According to rev-vdW-DF2, atomic O adsorbed on Rh(111) precovered with 6.0 CO per nm² (1.01 nm² cell) has a shortest adsorbate-to-substrate O–Rh bond distance of 1.96 Å.